Simulation summary

PET-OMAD-S (machine-learned potential) predicts that Na2Ca2AsP [#115] has an energy of mixing ΔE_mix (reference states: NaCaP and NaCaAs, both in space group F-43m) of 1.493 meV/atom.